DFT results

According to hybrid DFT (HSE06), TaCu₂PN₄ in I4̄ has a computed band-gap energy of 2.11 eV.